DFT results

- ordered ScMg₀.₅Zn₀.₅ (P4/mmm): PET-MAD-S 1.6 (machine-learned potential) elastic constant C44 58.35 GPa, Poisson's ratio (Hill average) 0.251, longitudinal speed of sound in a polycrystal 5.527 km/s, transverse speed of sound in a polycrystal 3.187 km/s, elastic Debye temperature 383.2 K
- Ti4AuSnC2 (P-6m2): PET-OMAD-S (machine-learned potential) elastic constant C44 57.92 GPa, Poisson's ratio (Hill average) 0.296, longitudinal speed of sound in a polycrystal 5.498 km/s, transverse speed of sound in a polycrystal 2.961 km/s, elastic Debye temperature 408.3 K
- ordered CdS₀.₄Se₀.₂Te₀.₄ (R3m): DFT (PBEsol) elastic constant C44 12.64 GPa, Poisson's ratio (Hill average) 0.362, longitudinal speed of sound in a polycrystal 3.533 km/s, transverse speed of sound in a polycrystal 1.641 km/s, elastic Debye temperature 179.1 K
- Pb₃Ge₄ (R3̄m): PET-OMAD-S (machine-learned potential) elastic constant C44 14.64 GPa, Poisson's ratio (Hill average) 0.322, longitudinal speed of sound in a polycrystal 3.013 km/s, transverse speed of sound in a polycrystal 1.544 km/s, elastic Debye temperature 165.1 K
- MgHg₂SSe₂ (P3m1): PET-MAD-S 1.6 (machine-learned potential) elastic constant C44 13.40 GPa, Poisson's ratio (Hill average) 0.359, longitudinal speed of sound in a polycrystal 3.353 km/s, transverse speed of sound in a polycrystal 1.573 km/s, elastic Debye temperature 174.9 K
- AgPtY₂ (Fm3̄m): HSE06 hybrid DFT elastic constant C44 32.75 GPa, Poisson's ratio (Hill average) 0.336, longitudinal speed of sound in a polycrystal 3.911 km/s, transverse speed of sound in a polycrystal 1.945 km/s, elastic Debye temperature 230.6 K
- VTiN (P4/nmm): PET-OMat-S (machine-learned potential) elastic constant C44 111.7 GPa, Poisson's ratio (Hill average) 0.274, longitudinal speed of sound in a polycrystal 8.045 km/s, transverse speed of sound in a polycrystal 4.486 km/s, elastic Debye temperature 665.3 K
- Bi₂Sc₃ (R3̄m): PET-OMat-S (machine-learned potential) elastic constant C44 30.84 GPa, Poisson's ratio (Hill average) 0.296, longitudinal speed of sound in a polycrystal 3.460 km/s, transverse speed of sound in a polycrystal 1.861 km/s, elastic Debye temperature 205.6 K
- In₄CuNi₂ (I4/mmm): SevenNet-l3i5 (machine-learned potential) elastic constant C44 20.64 GPa, Poisson's ratio (Hill average) 0.400, longitudinal speed of sound in a polycrystal 3.669 km/s, transverse speed of sound in a polycrystal 1.497 km/s, elastic Debye temperature 192.4 K
- LiLuPtSn (F-43m): SG4 elastic constant C44 87.30 GPa, Poisson's ratio (Hill average) 0.263, longitudinal speed of sound in a polycrystal 4.090 km/s, transverse speed of sound in a polycrystal 2.321 km/s, elastic Debye temperature 294.6 K
- ordered LiMg₀.₅Hg₀.₅Bi (P4̄m2): DFT (PBEsol) elastic constant C44 18.36 GPa, Poisson's ratio (Hill average) 0.302, longitudinal speed of sound in a polycrystal 2.845 km/s, transverse speed of sound in a polycrystal 1.514 km/s, elastic Debye temperature 169.8 K
- Sn₃RhLa (I4mm): PET-OMAD-S (machine-learned potential) elastic constant C44 3.41 GPa, Poisson's ratio (Hill average) 0.427, longitudinal speed of sound in a polycrystal 3.455 km/s, transverse speed of sound in a polycrystal 1.234 km/s, elastic Debye temperature 144.1 K
- ZnNiPtCd (I4̄m2): PET-OMat-S (machine-learned potential) elastic constant C44 53.93 GPa, Poisson's ratio (Hill average) 0.369, longitudinal speed of sound in a polycrystal 4.025 km/s, transverse speed of sound in a polycrystal 1.835 km/s, elastic Debye temperature 249.4 K
- ordered Al₀.₂Ga₀.₈P₀.₈Sb₀.₂ (R3m): PET-MAD-S 1.6 (machine-learned potential) elastic constant C44 38.52 GPa, Poisson's ratio (Hill average) 0.252, Vickers hardness (empirical estimate) 6.401 GPa, longitudinal speed of sound in a polycrystal 5.522 km/s, transverse speed of sound in a polycrystal 3.179 km/s, elastic Debye temperature 376.1 K
- Ga₈N₅P₃ (P3m1): DFT (PBEsol) elastic constant C44 59.38 GPa, Poisson's ratio (Hill average) 0.267, Vickers hardness (empirical estimate) 10.43 GPa, longitudinal speed of sound in a polycrystal 6.452 km/s, transverse speed of sound in a polycrystal 3.635 km/s, elastic Debye temperature 495.9 K
- ZrPt2Ag (I4/mmm): PET-OMat-S (machine-learned potential) elastic constant C44 96.36 GPa, Poisson's ratio (Hill average) 0.315, longitudinal speed of sound in a polycrystal 4.420 km/s, transverse speed of sound in a polycrystal 2.298 km/s, elastic Debye temperature 297.5 K
- HgAg₂GeTe₄ (I4̄): MACE-MPA-0 (machine-learned potential) elastic constant C44 16.15 GPa, Poisson's ratio (Hill average) 0.349, longitudinal speed of sound in a polycrystal 2.789 km/s, transverse speed of sound in a polycrystal 1.344 km/s, elastic Debye temperature 139.3 K
- Mo₅VGe₂ (P4̄m2): MACE-MPA-0 (machine-learned potential) elastic constant C44 88.50 GPa, Poisson's ratio (Hill average) 0.317, longitudinal speed of sound in a polycrystal 6.382 km/s, transverse speed of sound in a polycrystal 3.304 km/s, elastic Debye temperature 446.3 K
- CuAgTi₂ (P4mm): PET-MAD-S 1.6 (machine-learned potential) elastic constant C44 86.85 GPa, Poisson's ratio (Hill average) 0.303, longitudinal speed of sound in a polycrystal 5.151 km/s, transverse speed of sound in a polycrystal 2.736 km/s, elastic Debye temperature 364.4 K
- IrKS₂ (R3̄m): PET-MAD-S 1.6+D3(BJ) (machine-learned potential) elastic constant C44 39.59 GPa, Poisson's ratio (Hill average) 0.260, longitudinal speed of sound in a polycrystal 4.505 km/s, transverse speed of sound in a polycrystal 2.566 km/s, elastic Debye temperature 314.5 K
- In₃Ca (Pm3̄m): DFT-LDA elastic constant C44 30.36 GPa, Poisson's ratio (Hill average) 0.265, longitudinal speed of sound in a polycrystal 3.569 km/s, transverse speed of sound in a polycrystal 2.017 km/s, elastic Debye temperature 231.8 K
- SnSr₂BaO (P4/mmm): MACE-MPA-0 (machine-learned potential) elastic constant C44 30.02 GPa, Poisson's ratio (Hill average) 0.215, longitudinal speed of sound in a polycrystal 4.137 km/s, transverse speed of sound in a polycrystal 2.494 km/s, elastic Debye temperature 265.3 K
- Ba₅Sb₄O₁₅ (P3̄m1): DFT (PBEsol) elastic constant C44 47.08 GPa, Poisson's ratio (Hill average) 0.282, longitudinal speed of sound in a polycrystal 5.237 km/s, transverse speed of sound in a polycrystal 2.887 km/s, elastic Debye temperature 395.1 K
- PtHfSi (F4̄3m): DFT (PBEsol) elastic constant C44 86.70 GPa, Poisson's ratio (Hill average) 0.322, longitudinal speed of sound in a polycrystal 4.739 km/s, transverse speed of sound in a polycrystal 2.426 km/s, elastic Debye temperature 306.9 K
- AlAu₆Zr (P4/mmm): EAM (force field) (remark: doubtful: it relaxed to a cell whose proportions differ from the given one's by over 8%) elastic constant C44 32.66 GPa, Poisson's ratio (Hill average) 0.430, longitudinal speed of sound in a polycrystal 3.176 km/s, transverse speed of sound in a polycrystal 1.116 km/s, elastic Debye temperature 143.7 K
- SnAlPt (F4̄3m): HSE06 hybrid DFT elastic constant C44 43.35 GPa, Poisson's ratio (Hill average) 0.365, longitudinal speed of sound in a polycrystal 4.362 km/s, transverse speed of sound in a polycrystal 2.011 km/s, elastic Debye temperature 250.8 K
- ordered Cd₀.₇₅Hg₀.₂₅S₀.₅Te₀.₅ (R3m): PET-OMAD-S (machine-learned potential) elastic constant C44 9.97 GPa, Poisson's ratio (Hill average) 0.370, longitudinal speed of sound in a polycrystal 3.282 km/s, transverse speed of sound in a polycrystal 1.491 km/s, elastic Debye temperature 162.3 K
- GaHg₂CuTe₄ (I4̄2m): PET-OMat-S (machine-learned potential) elastic constant C44 24.38 GPa, Poisson's ratio (Hill average) 0.312, longitudinal speed of sound in a polycrystal 3.027 km/s, transverse speed of sound in a polycrystal 1.583 km/s, elastic Debye temperature 165.5 K
- B₇NP₆ (I4̄m2): PET-OMAD-S (machine-learned potential) elastic constant C44 103.3 GPa, Poisson's ratio (Hill average) 0.224, Vickers hardness (empirical estimate) 18.00 GPa, longitudinal speed of sound in a polycrystal 10.48 km/s, transverse speed of sound in a polycrystal 6.248 km/s, elastic Debye temperature 934.5 K
- HfRu2Ge (P4/mmm): DFT (PBEsol) elastic constant C44 101.5 GPa, Poisson's ratio (Hill average) 0.313, longitudinal speed of sound in a polycrystal 5.348 km/s, transverse speed of sound in a polycrystal 2.788 km/s, elastic Debye temperature 378.4 K
- CsLaTl2I6 (R3): SevenNet-0 (machine-learned potential) elastic constant C44 2.69 GPa, Poisson's ratio (Hill average) 0.413, longitudinal speed of sound in a polycrystal 1.556 km/s, transverse speed of sound in a polycrystal 0.599 km/s, elastic Debye temperature 53.33 K
- AlNb₂MoC₂ (P3m1): PET-OMat-S (machine-learned potential) elastic constant C44 130.4 GPa, Poisson's ratio (Hill average) 0.257, longitudinal speed of sound in a polycrystal 7.071 km/s, transverse speed of sound in a polycrystal 4.046 km/s, elastic Debye temperature 564.8 K